DFT results

Task: estimate the PBEsol result for the W_C defect in 3C-silicon carbide (net charge +4, off-centre W in the optimised geometry, akin to an interstitial with an adjacent vacancy).
Answer: on-site spring constant k_min of tungsten in the most compliant direction 26.8 eV/Å², intermediate principal value of the onsite force-constant tensor Φii of the tungsten atom 38.7 eV/Å² and on-site force constant of W along the stiffest direction 38.7 eV/Å²